Simulation summary

* Si diffusion along the [1$\bar{1}$00] symmetric tilt boundary with a (11$\bar{2}$4) boundary plane in hcp Ru: RPBE (remark: the same calculation in r2SCAN missed its lab check) relative energy of substitutional Si, referenced to the most stable Si state there 0.06 eV, relative stability of the Si_Ru–V_Ru pair (energy above the most stable Si state there) 1.30 eV, energy penalty for Si as an interstitial or interstitialcy relative to its most stable state there 0.00 eV